First-principles data

compound	symmetry	case	method	result
antiperovskite Ca3OPb	Pm-3m	ε_[110] = +2%, uniaxial	GGA-PBEsol	strain energy per atom 2.936 meV/atom; longitudinal stress in uniaxial tension (+) or compression (−) 2.154 GPa
ordered Sn0.4Si0.6	Cm	-1% (001) biaxial strain	SevenNet-0 (machine-learned potential)	strain energy per atom 1.179 meV/atom; average of the two in-plane principal stresses (tension taken as positive) -0.719 GPa